DFT results

[PET-OMat-S (machine-learned potential)] Ba2AgCuP2 (P-6m2): stiffness matrix element C44 = 30.09 GPa, Poisson's ratio (Hill) = 0.253, longitudinal wave velocity of the polycrystalline aggregate = 4.143 km s⁻¹, aggregate shear-wave velocity VS = 2.382 km s⁻¹, ΘD (elastic) = 268.2 K
[HSE] TaCu2Zn3 (P4/mmm): average DOS within approximately ±0.2 eV of the Fermi level = 0.280 states/eV per atom
[GGA-PBEsol] ordered V₅In₀.₅Ga₀.₅ (C2/m), +2% biaxial strain in the (100) plane (remark: without LO-TO splitting): highest Γ-point phonon frequency = 337 cm^-1
[GGA-PBEsol] RhV (Cmmm): aggregate shear-wave velocity VS = 3.134 km s⁻¹, ΘD (elastic) = 443.5 K
[B3LYP] Ca2SnGeTe4 (P2/m) (remark: without LO-TO splitting): highest Γ-point phonon frequency = 182 cm^-1
[MS-PBEl] SrRhCoP2 (I-4m2): heat of formation = -0.81 eV atom⁻¹
[PET-OMat-S+D3(BJ) (machine-learned potential)] BiRuTiLi (F4̄3m) (remark: without LO-TO splitting): highest Γ-point phonon frequency = 390 cm^-1
[LDA] V₃N₂ (R3̄c): calculated energy gap = 0.00 eV